Simulation summary

crystal & symmetry & system & theory & remark & isotropic ¹⁷⁷Hf hyperfine coupling a [MHz] & axial ¹⁷⁷Hf hyperfine coupling b (A∥ = a + 2b) [MHz] \\
\hline
monoclinic HfO2 & P21/c & Nb on Hf's site next to S on O's site, charge 0, spin 1/2, on the O site with 3 Hf at a mean 2.08 Å, about C1 symmetry, nucleus: Hf with 6 O at 2.04 to 2.34 Å and 1 S at 2.38 Å, 4.41 Å from the atom with the most spin & DD-PBE0 on HSE06 geometries & hardly checked against measurements for such a metal; the isotropic part lacks core polarization & 20.3 & 1.28 \\
ordered Hf$_{0.5}$Zr$_{0.5}$O$_{2}$ & Pc, monoclinic & complex of nitrogen substituting for oxygen and tungsten substituting for hafnium (NO–WHf), polar orthorhombic phase, Hf and Zr in alternate (001) planes, charge -1, spin 1, on the O site with 2 Hf and 2 Zr at a mean 2.19 Å, about C1 symmetry, nucleus: Hf with 7 O at 2.05 to 2.27 Å, 3.53 Å from the atom with the most spin & PBEsol on HSE06 geometries & hardly checked against measurements for such a metal; the isotropic part lacks core polarization & 4.78 & 0.34 \\